Calculated properties

r²SCAN+SOC run on (10-10) Sc₃PtGa₅ surface (P-62m), 11.4 Å film (remark: doubtful: it includes the strain energy of another functional's geometry) finished: surface energy = 1.59 J/m^2
rev-vdW-DF2 run on (100) MgLaZn₂In surface (I-4m2), 8.8 Å film (remark: doubtful: it includes the strain energy of another functional's geometry) finished: surface energy = 1.12 J/m^2
PBEsol run on (10-10) Ca₂MgRh₃ surface (P6₃/mmc), 9.5 Å film finished: surface energy = 1.32 J/m^2
SG4 run on (100) Ca₂Ni₂Ga₃ surface (C2/m), 13.4 Å film (remark: doubtful: it includes the strain energy of another functional's geometry) finished: surface energy = 1.15 J/m^2